Simulation summary

the aqueous cleavage of the Ge-O bond of GeH(SiH3)2-OH (a cluster model of SiGe) by HCl, 3 further explicit waters, etchant at 1 mol/L, its parts already together, an alternative to the lowest path found, direct path with no adduct by LC-ωPBE-D3(BJ)/SMD//B3LYP-D4 (remark: this method missed its lab check) => Gibbs free energy of activation ΔG‡ at 25 °C for the greatest climb from the reactants or any previously reached minimum 30.7 kJ mol⁻¹
Ga₂O₃ with an amorphous structure, Ga atom (bonded to 5 O; 3.77 Å from the defect) at an O vacancy (charge 0; the missing O was bonded to 3 Ga; nearest metals Ga at 1.6 Å, Ga at 1.6 Å, Ga at 2.7 Å, Ga at 3.1 Å and Ga at 3.6 Å) by r2SCAN meta-GGA (remark: such values missed their lab check; a learned potential made the glass; the sign means little, as η is near 1) => ⁷¹Ga quadrupole coupling constant (C_Q) -9.5 MHz, η (EFG) 0.97